Computed values

1. amorphous In-Zn oxide (In:Zn = 2:1), Zn atom (bonded to 4 O; to 5 O without the defect; 3.06 Å from the defect) at two interstitial H from a split H2 (charge 0; as one H on metal and a hydroxyl; the metals nearest to either H are Zn at 1.7 Å, In at 2.1 Å, In at 2.6 Å, In at 2.8 Å and In at 2.9 Å): HSE06 on r2SCAN geometries (remark: such values missed their lab check; a learned potential made the glass) ⁶⁷Zn quadrupolar coupling constant C_Q 26.7 MHz
2. β-Si3N4(0001) with 6.0 NH2 and 6.0 NH per nm², band of the Si-N stretch of NH2 bonded to Si (mixed with the Si-N stretch of NH2 bonded to Hf and Si; 2 modes per cell) at the reacting site before the step N-HfCl2(NH2)* + NH3 → N-HfCl(NH2)2* + HCl (earlier: HfCl4 binds at N-H and loses Cl as HCl, then NH3 replaces the grafted group's Cl with NH2, releasing HCl), 1.5 nm² cell: rev-vdW-DF2 (remark: such values missed their lab check in r2SCAN+rVV10; less sure, as it couples to atoms that were held) intensity-weighted harmonic frequency ΣI_iω_i/ΣI_i 792 cm⁻¹